| Compound | Symmetry | System | Functional | Remark | Result |
|---|---|---|---|---|---|
| orthorhombic Al2GaScO6 | Pna21, orthorhombic | - | G0W0 with spin-orbit coupling | - | calculated energy band gap 7.0 eV |
| Ni2GaO4 | Imma | - | r²SCAN | the magnetic order is undecided | magnetic moment 0.1 μB/atom |
| cubic HgBa2TeO6 | Fm-3m, cubic | - | r²SCAN | - | bulk modulus K 120 GPa |
| tetragonal BiIn2Se | I41/amd, tetragonal | - | r²SCAN+rVV10 | - | shear modulus 26 GPa; elastic modulus (E) 67 GPa |
| rhombohedral InCdSbTe | R3m, rhombohedral | - | r²SCAN+rVV10 | - | magnetic moment 0.0 μB/atom |
| monoclinic SnHfO4 | P21/c, monoclinic | - | r²SCAN | - | mass per unit volume 8.29 g/cm³; energy relative to competing phases 29 meV per atom; cohesive energy (E_coh) 6.30 eV/atom |
| monoclinic ZrBa2Rb2Sb2Te2 | C2/c, monoclinic | - | r²SCAN | - | calculated energy band gap 1.4 eV |
| monoclinic AlCa4LiAs4 | P21, monoclinic | - | r²SCAN | - | shear modulus 31 GPa; elastic modulus (E) 77 GPa |
| cubic Cs2RuOsC6N6 | Fm-3m, cubic | - | r²SCAN+rVV10 | - | bulk modulus K 98 GPa |
| rhombohedral Bi3YTe6 | R-3m, rhombohedral | temperature: 900, bands: hse06, carriers: holes, doping: 19 | strained cells' stresses (r²SCAN+rVV10) | - | longitudinal modulus used as AMSET input 51 GPa |
| CaLu2O4 | Pnma | - | G0W0 with the Bethe-Salpeter equation (from r²SCAN) | - | calculated E_g^opt (G0W0+BSE) 5.70 eV; lowest direct exciton energy (G0W0+BSE) 5.70 eV; calculated electron–hole binding energy counted in the optical gap E_opt 0.46 eV |
| rhombohedral NdTlTe2 | R-3m, rhombohedral | - | r²SCAN+rVV10 | - | bulk modulus K 34 GPa |